Q: What does PBE+U give for Eu4PdSn (space group F-43m, No. 216)?
A: The magnetic moment per atom is 4.92 μB per atom.

Task: estimate the optB86b-vdW result for rutile NiF2 (space group P42/mnm, No. 136).
Answer: magnetic moment per atom 0.00 μB per atom